compound; symmetry; case; functional; remark; result
HfZrO4; P2_1; Mg-on-Zr substitution (Mg_Zr), alloy with ordered site occupancies; HSE; a further charge may be stable; "maximum stable charge state 0.00 e; lowest stable charge state -2 e"
monoclinic ZrO2; -; N-on-O substitution (N_O), 4e site, 3 Zr + 1 O neighbors, mean distance 2.21 Å; r2SCAN with HSE06 band edges; "a further charge may be stable; the carriers may be the host's own; a charge may not be stable; this method missed its lab check"; maximum stable charge state 5 e
zinc-blende GeSi; -; Cu interstitial (Cu_i); HSE; "a lower state may be missing; this method missed its lab check"; "maximum stable charge state 1 e; lowest stable charge state 0.00 e"
alpha-quartz SiO2; -; Br-on-O substitution (Br_O); DD-RSH-CAM; this method missed its lab check; "maximum stable charge state 1 e; lowest stable charge state -1 e"
2H-WS2 (monolayer, free-standing), defect: NH2_S; -; -; HSE; -; "highest stable charge state 1 e; most negative stable charge state -1 e"
α-Ge; -; substitutional H dopant (H_Ge); HSE; this method missed its lab check; maximum stable charge state 0.00 e
wurtzite CdSe; P6_3mc; Ga-on-Cd substitution (Ga_Cd); HSE; this method missed its lab check; "maximum stable charge state 1 e; lowest stable charge state 0.00 e"
wurtzite GaN; P63mc; P on Ga's site; DD-RSH-CAM; a further charge may be stable; "maximum stable charge state 2 e; lowest stable charge state 0.00 e"
α-Si3N4; -; C interstitial (C_i); HSE; "a lower state may be missing; this method missed its lab check"; "maximum stable charge state 2 e; lowest stable charge state -2 e"
ZnInGaO4; R3m; Na interstitial (Na_i); r2SCAN with HSE06 band edges; a lower state may be missing; "maximum stable charge state 1 e; lowest stable charge state 0.00 e"
rhombohedral Sb2Te3; R-3m; interstitial Na; DD-RSH-CAM; "a lower state may be missing; this method missed its lab check"; "maximum stable charge state 1 e; lowest stable charge state 0.00 e"
Ta3N5; Cmcm; F on N's site, on the 8f site with 3 Ta neighbours at a mean 2.01 Å; r2SCAN with HSE06 band edges; a further charge may be stable; "maximum stable charge state 2 e; lowest stable charge state 0.00 e"